Computed values

| Formula | Symmetry | Theory | Result |
|---|---|---|---|
| cubic HgCu4Sc | F-43m | r2SCAN | calculated band gap 0.00 eV |
| tetragonal Be3ZnSe4 | I-42m | r2SCAN | net moment 0.00 μB per atom |